DFT results

According to DFT-r2SCAN, F bound to the Co vacancy in cubic cobalt disilicide (CoSi₂) (Fm3̄m, cubic) (nearest neighbors of F: 2 Si) has an energy quantum of the softest of the three localised fluorine vibrations with the host held fixed of 23 meV, a F vibrational energy ħω (middle of three modes, frozen host lattice) of 30 meV and a ħω_max of the three F modes (fixed host) of 39 meV.

According to LC-ωPBE-D3(BJ)/SMD//B3LYP-D4, the reaction of the NH₂O⁻ ion with Si(GeH₃)₃-H (a cluster model of SiGe) in water that breaks the Si-H bond (3 added explicit waters, c(etchant) = 1 mol/L, along the associative path) (remark: this method missed its lab check; the vibrations don't confirm a saddle) has a Gibbs free energy of the first transition state (Si-O bond formation) relative to the separated reactants at 25 °C of 38.1 kJ/mol.